Formula; System; Method; Remark; EC − EF at the interface that the polarisation points away from [eV]; Φn (P pointing toward the interface) [eV]; Hole barrier Φh at the interface with negative bound polarization charge [eV]; Φp (P pointing toward the interface) [eV]
zero-bias MIM junction of FE HfO₂(111) (Pca2_1) with Ru(0001) on both sides; 6 cation planes thick, hcp Ru strained to fit the film, abrupt single-domain model, polarization counted from cubic fluorite; PBEsol with a finer k-mesh on r2SCAN+rVV10 geometries; the same calculation in HSE06 missed its lab check; 1.83; 2.01; 2.53; 2.35
a shorted capacitor of tetragonal (P4mm) KNbO3 (001) between V(001) electrodes; 17 cation planes thick, ending in NbO2, bcc V strained to fit the film, abrupt single-domain model; r2SCAN+rVV10; "the same calculation in HSE06 missed its lab check; the electrode is strained by up to 5.8%; sensitive to spin; carriers spilled into the film in r2SCAN+rVV10, so barriers and fields reflect a pinned band edge, not the interface"; 0.47; -0.26; 1.50; 2.24
short-circuited Ti/wz-Ga₀.₆₇Sc₀.₃₃N/Ti heterostructure with all layers (0001)-oriented; 8 cation planes thick, ordered alloy with zigzag chains of the rarer cation, hcp Ti strained to fit the film, single domain; LDA on r2SCAN+rVV10 geometries; "the same calculation in HSE06 missed its lab check; an electrode reconstructed; an interface reacted"; 0.86; 1.40; 2.23; 1.69
zero-bias MIM junction of FE Hf₀.₅Zr₀.₅O₂(001) (Pca2_1) with Au(111) on both sides; 8 cation planes thick, ordered alloy, fcc Au strained to fit the film, abrupt single-domain model, polarization counted from cubic fluorite; LDA on r2SCAN+rVV10 geometries; "the same calculation in HSE06 missed its lab check; an electrode reconstructed"; 2.55; 2.48; 1.51; 1.57